Calculated properties

Q: What does r2SCAN meta-GGA give for Nb4Ag2O11 in Cc, no. 9 (remark: signs depend on the cell's orientation)?
A: The piezoelectric stress constant (e31) is -0.87 C/m2, the piezoelectric stress constant (e32) is 0.45 C/m2, the piezoelectric stress constant (e33) is 5.21 C/m2 and the piezoelectric stress constant (e35) is 0.09 C/m2.

Task: estimate the r2SCAN with spin–orbit coupling result for PdSe2O5 in C2/c (remark: The undoped crystal's own electrons and holes change the coefficient by 10 μV/K or more up to 10¹⁸ per cm³ at 900 K, and the second set's often at heavier doping and lower temperature too. Those values hang on the gap, and on giving electrons and holes the same relaxation time. r2SCAN usually makes a gap too narrow. HSE06 gives these bands a gap of 2.84 eV).
Answer: undoped electrical conductivity over relaxation time at 600 K 0.00012 ×10¹⁸ per Ω m s and undoped electrical conductivity over relaxation time at 900 K 0.0085 ×10¹⁸ per Ω m s

Q: What does HSE06 with spin–orbit coupling give for holes in the valence band of Mg2Si2AsP3 in C2, no. 5?
A: The maximum S²σ/τ at 300 K for abs(S) ≥ 100 μV/K is 25 ×10¹⁰ W/(m K² s).

Task: estimate the HSE06 with spin–orbit coupling result for GaSc3C in Pm-3m, no. 221.
Answer: ni(300 K) 8.1e+19 cm⁻³, ni(600 K) 1.2e+20 cm⁻³ and ni(900 K) 1.9e+20 cm⁻³